Calculated properties

Q: What does DFT (PBE) give for NbWTi2O8 (Pm)?
A: The density of states within about 0.4 eV of the Fermi level is 0.457 states/eV per atom.

Q: What does DFT (r2SCAN) give for Cd substituting for Mg in AlB2-type MgB2 (P6/mmm) (1 in 8)?
A: The density of states within about 0.4 eV of the Fermi level is 0.201 states/eV per atom.

Q: What does DFT (LDA) give for Li2FeCoP2 (#115)?
A: The density of states within about 0.4 eV of the Fermi level is 0.322 states/eV per atom.

Q: What does DFT (r2SCAN) give for FeNi2B3 (#12)?
A: The density of states within about 0.4 eV of the Fermi level is 0.398 states/eV per atom, the spin polarisation near the Fermi level is -22.55 % and the largest spin moment on one atom is 1.464 μB.

Task: estimate the DFT (r2SCAN) result for the neutral point defect Vac_Pb in Ba3HfPb2O9 (#123) (30-atom cell) (remark: doubtful).
Answer: density of states within about 0.4 eV of the Fermi level 0.508 states/eV per atom

Task: estimate the RPBE result for Pd6Bi3SbSe4 (#8).
Answer: density of states within about 0.4 eV of the Fermi level 0.357 states/eV per atom and energy of mixing from Pd3Bi2Se2 and Pd3Sb2Se2 in the C2/m structure -5.768 meV/atom

Task: estimate the DFT (PBEsol) result for a neutral Zr vacancy (site 2 of 2) in HfZr3C4 (P4/mmm) (32-atom cell).
Answer: density of states within about 0.4 eV of the Fermi level 0.253 states/eV per atom

Task: estimate the DFT (PBE) result for the point defect Sc_Ta (8-fold site) in Mn5Si3-type Ta5Si3 (1 in 20).
Answer: density of states within about 0.4 eV of the Fermi level 0.652 states/eV per atom

Q: What does LAK give for the neutral point defect Sn_Si (site 2 of 2) in ordered Sn0.25Si0.25Ge0.5 (#160) (32-atom cell)?
A: The density of states within about 0.4 eV of the Fermi level is 0.038 states/eV per atom.

Q: What does DFT (LDA) give for the point defect Te_Se in Na4Au2CSe (#38) (1 in 4) (remark: doubtful)?
A: The density of states within about 0.4 eV of the Fermi level is 0.061 states/eV per atom.

Task: estimate the DFT (PBEsol) result for ordered Ta2.5Nb0.5B2 (#83).
Answer: density of states within about 0.4 eV of the Fermi level 0.290 states/eV per atom

Q: What does DFT (PBE) give for NbSiC2 (Cm) (under +1.2% of biaxial strain in the (11-20) plane (on the ordered crystal's own axes))?
A: The density of states within about 0.4 eV of the Fermi level is 0.306 states/eV per atom.

Q: What does WC give for Nb3CN2 (P-6m2)?
A: The density of states within about 0.4 eV of the Fermi level is 0.387 states/eV per atom.

Task: estimate the DFT (PBEsol) result for ZrAs2 (#62).
Answer: density of states within about 0.4 eV of the Fermi level 0.182 states/eV per atom

Task: estimate the TPSS result for the neutral point defect Vac_H in cubic LuH2 (24-atom cell).
Answer: density of states within about 0.4 eV of the Fermi level 0.233 states/eV per atom

Q: What does DFT (PBE) give for a 2D sheet of CoCrS2Br2?
A: The density of states within about 0.4 eV of the Fermi level is 0.347 states/eV per atom, the spin polarisation near the Fermi level is 9.47 % and the largest spin moment on one atom is 2.977 μB.

Task: estimate the PW91 result for YTaMo4 (F-43m).
Answer: density of states within about 0.4 eV of the Fermi level 0.626 states/eV per atom

Q: What does DFT (LDA) give for Co2HfSi2 (#139)?
A: The density of states within about 0.4 eV of the Fermi level is 0.561 states/eV per atom.

Task: estimate the DFT (PBE) result for SnAs (#139).
Answer: density of states within about 0.4 eV of the Fermi level 0.389 states/eV per atom, Drude plasma energy (mean over directions) 8.528 eV, Drude plasma energy (in the basal plane) 8.524 eV, Drude plasma energy (along c) 8.534 eV, resistivity times mean free path, ρλ (mean over directions) 9.766 10⁻¹⁶ Ω m² and resistivity times mean free path, ρλ (in the basal plane) 9.807 10⁻¹⁶ Ω m²

Task: estimate the DFT (PBEsol) result for the point defect N_O (next to 1 Ru) in KLaRuO4 (#107) (under +3% of biaxial strain in the (001) plane, 12.5% N).
Answer: density of states within about 0.4 eV of the Fermi level 0.779 states/eV per atom

Q: What does DFT (PBEsol) give for Ti3C2Si (P63/mmc)?
A: The density of states within about 0.4 eV of the Fermi level is 0.296 states/eV per atom.

Q: What does DFT (PBEsol) give for Sn substituting for Sb in pyrite-type PtSb2 (Pa-3) (1 in 16)?
A: The density of states within about 0.4 eV of the Fermi level is 0.247 states/eV per atom.

Q: What does DFT (LDA) give for YSb (#71)?
A: The density of states within about 0.4 eV of the Fermi level is 0.169 states/eV per atom.

Task: estimate the DFT (PBE) result for alpha-Ti.
Answer: density of states within about 0.4 eV of the Fermi level 1.263 states/eV per atom